Computed values

Compound  Symmetry  Functional  Remark  Energy of mixing from SiS2 and SiTe2 in the Ibam structure [meV/atom]
SiTeS  Ima2, orthorhombic  HSE06+D3  doubtful: the cell and its end members may not have kept one structure  29.90